Task: estimate the r2SCAN shifted to the HSE06 gap result for RbZn2SbH2 (Cmcm).
Answer: refractive index at 589 nm (along a) 2.35, refractive index at 589 nm (along b) 2.64 and refractive index at 589 nm (along c) 2.58

Task: estimate the r2SCAN+U shifted to the HSE06 gap result for Ni3PtO2(BO3)2 (C2/m).
Answer: refractive index at 589 nm (at 33° from a) 2.15, refractive index at 589 nm (along b) 2.20 and refractive index at 589 nm (at 33° from c) 2.30

Q: What does r2SCAN+rVV10 shifted to the HSE06 gap give for C28H36O2S4Si2 (P-1)?
A: The refractive index at 589 nm (at 43° from c) is 1.29, the refractive index at 589 nm (at 47° from c) is 1.53 and the refractive index at 589 nm (at 12° from b) is 2.13.

Task: estimate the r2SCAN shifted to the HSE06 gap+SOC result for intermetallic Ca2Bi (I4/mmm).
Answer: refractive index at 589 nm (across c) 3.67 and refractive index at 589 nm (along c) 2.83

Q: What does r2SCAN+rVV10 shifted to the HSE06 gap give for Cs2MgCd2Se4 (cesium magnesium cadmium selenide) (C2/m)?
A: The refractive index at 589 nm (at 5° from c) is 2.37, the refractive index at 589 nm (along b) is 2.39 and the refractive index at 589 nm (nearly perpendicular to the bc plane) is 2.46.

Q: What does r2SCAN shifted to the HSE06 gap+SOC give for Pb2GeS4 (P21/c)?
A: The refractive index at 589 nm (along b) is 3.01, the refractive index at 589 nm (at 9° from a) is 3.08 and the refractive index at 589 nm (nearly perpendicular to the ab plane) is 3.25.

Q: What does r2SCAN+U shifted to the HSE06 gap give for CdNiPuO6 (cadmium nickel plutonium oxide) (C2/c)?
A: The refractive index at 589 nm (at 16° from c) is 2.40, the refractive index at 589 nm (at 18° from a) is 2.70 and the refractive index at 589 nm (along b) is 2.88.

Q: What does r2SCAN+rVV10 shifted to the HSE06 gap give for Fr3BrF2 (Immm)?
A: The refractive index at 589 nm (along a) is 1.65, the refractive index at 589 nm (along b) is 1.65 and the refractive index at 589 nm (along c) is 1.64.

Q: What does r2SCAN+rVV10 shifted to the HSE06 gap give for CsLaPo2 (R-3m)?
A: The refractive index at 589 nm (across c) is 3.02 and the refractive index at 589 nm (along c) is 2.74.

Q: What does r2SCAN+rVV10 shifted to the HSE06 gap give for Ag2ReCl6 (silver rhenium chloride) (R-3)?
A: The refractive index at 589 nm (across c) is 2.27 and the refractive index at 589 nm (along c) is 2.20.

Q: What does r2SCAN+U shifted to the HSE06 gap give for Fe2Pd(P2O7)2 (P21/c)?
A: The refractive index at 589 nm (along b) is 1.77, the refractive index at 589 nm (at 10° from a) is 1.77 and the refractive index at 589 nm (at 11° from c) is 1.81.

Q: What does r2SCAN shifted to the HSE06 gap give for YBi15O24 (yttrium bismuth oxide) (Pm)?
A: The refractive index at 589 nm (at 9° from a) is 2.44, the refractive index at 589 nm (along b) is 2.47 and the refractive index at 589 nm (nearly perpendicular to the ab plane) is 2.47.

Task: estimate the r2SCAN+rVV10 shifted to the HSE06 gap result for Ba2Ge2Se5 (Pnma).
Answer: refractive index at 589 nm (along a) 3.06, refractive index at 589 nm (along b) 3.27 and refractive index at 589 nm (along c) 2.93

Task: estimate the r2SCAN+rVV10 shifted to the HSE06 gap result for C11H17N5O5 (C2).
Answer: refractive index at 589 nm (along b) 1.55, refractive index at 589 nm (along c) 1.80 and refractive index at 589 nm (perpendicular to the bc plane) 1.89

Task: estimate the r2SCAN+rVV10 shifted to the HSE06 gap result for Li3DyEr2Te6 (lithium dysprosium erbium telluride) (C2/m).
Answer: refractive index at 589 nm (perpendicular to the ab plane) 2.95, refractive index at 589 nm (along b) 3.21 and refractive index at 589 nm (along a) 3.21

Task: estimate the r2SCAN+U shifted to the HSE06 gap result for Rb2Cr(SO4)2·6H2O (P21/c).
Answer: refractive index at 589 nm (at 28° from a) 1.50, refractive index at 589 nm (along b) 1.50 and refractive index at 589 nm (at 13° from c) 1.51